Calculated properties

r²SCAN predicts that a (110) slab of CsTlBa₂V₂O₈ (P2₁) has a surface formation energy of 0.4 J/m^2.
Boltzmann equation in r²SCAN+U gives α-VO(SO4) (P4/n) (temperature: 300) (remark: without scattering by spins) a directionally averaged κL at 300 K (BTE, r2SCAN+U) of 8.45 W/(m K), a lattice thermal conductivity along the least conductive direction at 300 K (r2SCAN+U) of 4.06 W/(m K) and a lattice thermal conductivity anisotropy κ_max/κ_min at 300 K (r2SCAN+U) of 2.6.
r²SCAN+rVV10 gives LiTaOsSn (F4̄3m) a mean atomic volume of 16 Å³ per atom.
HSE gives La2TiNbO3N3 (P21) a heat of formation of -2.4 eV atom⁻¹.